Calculated properties

We ran r2SCAN+U shifted to the HSE06 gap on SrLaFeSnO6 (Pc) and found that its onset of direct absorption at 1 per μm is 3.90 eV, its calculated onset above band gap is 0.10 eV, its onset of direct absorption at 10 per μm is 4.48 eV, its direct absorption at 589 nm is 0.00 per μm and its efficiency of an ideal solar cell 0.5 μm thick by direct absorption is 0.1 %.